First-principles data

Crystal  Case  Method  Remark  Result
bare (100) face of Si with tilted dimers in p(2×2) periodicity  one impact of a neutral 25 eV Xe atom, incident along the normal, on a line that passes 1.79 Å from Si at the top and 0.84 Å from Si 1.4 Å below the top, slab at 0 K, depths below the host's highest atom, negative above it  r²SCAN molecular dynamics  one trajectory, not a mean  depth of the incident particle at 1.3 fs -3.77 angstrom; depth of the incident particle at 11.6 fs -3.15 angstrom; depth of the incident particle at 22.3 fs -2.50 angstrom; depth of the incident particle at 33.2 fs -1.85 angstrom; depth of the incident particle at 44.5 fs -1.20 angstrom; depth of the incident particle at 56.5 fs -0.56 angstrom
fluorinated monoclinic HfO2(-111), with 18.3 F per nm², after adding 3.1 HF per nm²  one impact of a neutral 25 eV Ar atom, incident along the normal, aimed at a point 0.1 Å from the highest Hf atom, on a line that passes 0.82 Å from F 1.7 Å above the top and 0.10 Å from Hf at the top, slab at 0 K, depths below the host's highest atom, negative above it  r²SCAN molecular dynamics  one trajectory, not a mean  depth of the incident particle at 1.2 fs -4.85 angstrom; depth of the incident particle at 7.1 fs -4.20 angstrom; depth of the incident particle at 13 fs -3.56 angstrom; depth of the incident particle at 20.4 fs -2.85 angstrom; depth of the incident particle at 29.5 fs -2.23 angstrom; depth of the incident particle at 39.8 fs -1.73 angstrom
Ru(0001) loaded with 15.9 O per nm², starting from the bare surface  one impact of a neutral 25 eV Ar atom, incident along the normal, on a line that passes 0.79 Å from O 1.2 Å above the top and 0.77 Å from Ru at the top, slab at 0 K, depths below the host's highest atom, negative above it  r²SCAN molecular dynamics  one trajectory, not a mean  depth of the incident particle at 56.9 fs -2.17 angstrom; depth of the incident particle at 71.9 fs -2.76 angstrom; depth of the incident particle at 86.9 fs -3.39 angstrom; depth of the incident particle at 101.7 fs -4.02 angstrom
NH2- and NH-terminated a-Si3N4 (rearranged structure)  one impact of a neutral 25 eV H atom, incident along the normal, aimed at a point 0.1 Å from the highest Si atom, on a line that passes 0.60 Å from H 0.7 Å above the top and 0.66 Å from N at the top, slab at 0 K, depths below the host's highest atom, negative above it  r²SCAN molecular dynamics  one trajectory, not a mean; a learned potential made the glass  depth of the incident particle at 0.1 fs -3.49 angstrom; depth of the incident particle at 1 fs -2.86 angstrom; depth of the incident particle at 2 fs -2.23 angstrom; depth of the incident particle at 2.9 fs -1.60 angstrom; depth of the incident particle at 3.8 fs -0.98 angstrom; depth of the incident particle at 4.8 fs -0.36 angstrom
initially bare TiN(100), after 5.6 exchanges per nm² of N for O  one impact of a neutral 25 eV Ar atom, incident along the normal, aimed at a point 0.1 Å from the highest Ti atom, on a line that passes 0.10 Å from Ti 0.2 Å below the top and 1.94 Å from N at the top, slab at 0 K, depths below the host's highest atom, negative above it  r²SCAN molecular dynamics  one trajectory, not a mean  depth of the incident particle at 1.2 fs -4.02 angstrom; depth of the incident particle at 7.1 fs -3.37 angstrom; depth of the incident particle at 13 fs -2.72 angstrom; depth of the incident particle at 18.9 fs -2.07 angstrom; depth of the incident particle at 24.9 fs -1.46 angstrom; depth of the incident particle at 28.7 fs -1.17 angstrom
Mo(110), with half a layer of O in threefold hollows (2×1)  one impact of a neutral 50 eV Ar atom, incident along the normal, aimed at a point 0.1 Å from the highest atom, which is O, on a line that passes 0.10 Å from O 1.1 Å above the top and 1.65 Å from Mo at the top, slab at 0 K, depths below the host's highest atom, negative above it  r²SCAN molecular dynamics  one trajectory, not a mean  depth of the incident particle at 0.8 fs -4.44 angstrom; depth of the incident particle at 5 fs -3.79 angstrom; depth of the incident particle at 9.2 fs -3.14 angstrom; depth of the incident particle at 13.6 fs -2.49 angstrom; depth of the incident particle at 17.7 fs -1.99 angstrom; depth of the incident particle at 20 fs -1.77 angstrom
rearranged form of amorphous Al2O3 with F  one impact of a neutral 5 eV H atom, incident along the normal, on a line that passes 1.32 Å from F 0.7 Å above the top and 1.45 Å from Al 0.5 Å below the top, slab at 0 K, depths below the host's highest atom, negative above it  r²SCAN molecular dynamics  one trajectory, not a mean; a learned potential made the glass  depth of the incident particle at 13.6 fs 0.42 angstrom; depth of the incident particle at 14.8 fs 0.59 angstrom; depth of the incident particle at 19.1 fs 0.76 angstrom; depth of the incident particle at 23.7 fs 0.73 angstrom; depth of the incident particle at 32.5 fs -0.28 angstrom; depth of the incident particle at 37.2 fs -1.45 angstrom
bare Cu(100) surface  one impact of a neutral 25 eV Ar atom, incident along the normal, aimed at a point 0.1 Å from the highest Cu atom, on a line that passes 0.10 Å from Cu at the top and 1.69 Å from Cu 1.8 Å below the top, slab at 0 K, depths below the host's highest atom, negative above it  r²SCAN molecular dynamics  one trajectory, not a mean  depth of the incident particle at 45.6 fs -1.63 angstrom; depth of the incident particle at 63.2 fs -2.25 angstrom; depth of the incident particle at 79.6 fs -2.86 angstrom; depth of the incident particle at 95.6 fs -3.44 angstrom